crystal & symmetry & system & functional & remark & mean electron effective mass [m_e] \\
\hline
Na2LaScTe4 & P2/m & - & DFT-r2SCAN & doubtful & 0.61 \\
rock-salt cesium fluoride & Fm-3m & - & DFT (LDA) & - & 0.56 \\
PbHg4S2Se3 & Imm2 & - & DFT-r2SCAN & doubtful: the gap is so narrow that the bands may be inverted & 0.09 \\
ZnHgS2 & P21/m & on the lattice of CdHgS2 & DFT-HSE06 & - & 0.22 \\
Y2TeO6 & I-42m & - & DFT-r2SCAN & - & 0.68 \\
InGa3Al3As7 & R3m & -2.25% biaxial strain in the (0001) plane & DFT-r2SCAN & - & 0.09 \\
ecandrewsite (zinc metatitanate) & - & -0.5% uniaxial strain along [0001] & revTPSS & - & 3.07 \\
CaAs2O4 & I4/mmm & - & DFT-HSE06 & - & 0.28 \\
C4H7N3Te2 & P2_1/c & - & HSE06+D3 & doubtful: the cells may differ in a second way, such as a distortion that only some of them made, so their differences needn't come from the stated change & 0.35 \\
Li2HgSnSSe3 & Cm & - & DFT-HSE06 & - & 0.18 \\
RbMgAs & P4/nmm & - & PBEsol+D3(BJ) & - & 0.14 \\
stannite Cu2CdSiTe4 & I-42m & +2.4% biaxial strain in the (110) plane & mBJ & - & 0.26 \\
C6H4BCl3N2Te & C2/m & on the lattice of C6H4BCl3N2Se & r²SCAN+D3(BJ) & - & 1.90 \\
CsAuSe2 & P4/mbm & at 2 GPa & DFT-PBEsol & - & 0.48 \\
Ti3Pt4Bi4 & I-42m & - & GLLB-SC & - & 0.34 \\
rhombohedral aluminum carbide & - & +3.6% shear strain between [1-100] and [11-20] & mBJ & - & 0.36 \\
Ba2SbTaO6 & C2/m & - & DFT-PBEsol & - & 0.45 \\
C30H36Br2N2O4 & P-1 & - & r²SCAN+D3(BJ) & doubtful & 5.44 \\
C10H11NTe & P-1 & - & rVV10 & - & 2.38 \\
MgGa2SnN4 & Pmm2 & - & DFT-PBEsol & - & 0.11 \\
BaMg2O3 & Immm & - & mBJ & - & 0.63 \\
In4Al2P5As & P3m1 & -1.6% biaxial strain in the (0001) plane & DFT-r2SCAN & doubtful & 0.12 \\
AgAuAl2O4 & C2 & - & MGGAC & - & 0.70 \\
La2YIn3S6 & C2/m & - & MVS & - & 0.90 \\
C6H2B2Cl2Se4 & P-1 & -1% biaxial strain in the (001) plane & r²SCAN+D3(BJ) & - & 1.14 \\
gurimite (barium orthovanadate) & - & +2% biaxial strain in the (0001) plane & DFT-r2SCAN & - & 2.15 \\
silver indium selenide & P4_2/m & +1% uniaxial strain along [100], other dimensions held & DFT-r2SCAN & - & 0.41 \\
PdPtSe2O6 & P-1 & -3% uniaxial strain along [001] & r²SCAN+rVV10 & - & 1.54 \\
Ba2PbTe3 & P-3m1 & -1% biaxial strain in the (0001) plane & DFT-r2SCAN & - & 0.29 \\
HgMgSeTe & Pmn2_1 & - & SCAN & - & 0.10 \\
Hg3AsI3 & Pm & - & DFT-HSE06 & - & 0.10 \\
C8H6N2O2S4 & P-1 & at 1 GPa & rVV10 & - & 0.81 \\